Simulation summary

formula & symmetry & functional & empirically predicted hardness HV [GPa] & vL (polycrystal) [km s⁻¹] & polycrystalline shear wave velocity [km s⁻¹] & Debye temperature ΘD from the average sound velocity [K] \\
\hline
Ge7C & P-43m & GFN1-xTB (tight binding) & 5.470 & 5.099 & 2.670 & 321.0 \\
Sn3Si5 & P-43m & WC & 6.238 & 5.484 & 3.189 & 358.5 \\
In4AsN3 & P-43m & GFN1-xTB (tight binding) & 2.380 & 3.838 & 1.600 & 200.5 \\
Al2Ga4P3As3 & P1 & DFT-PBEsol & 6.926 & 5.749 & 3.305 & 393.4 \\
Si6Sn5Ge & P31m & DFT-r2SCAN & 6.664 & 5.310 & 3.157 & 350.9 \\
ordered InP0.75Sb0.25 & P-43m & DFT-PBEsol & 4.092 & 4.313 & 2.311 & 254.3 \\
ordered AlAs0.25P0.75 & P-43m & PBE+D3(BJ) & 7.054 & 7.304 & 4.129 & 496.4 \\
In5GaP6 & P31m & DFT-PBE & 5.028 & 4.847 & 2.715 & 306.0 \\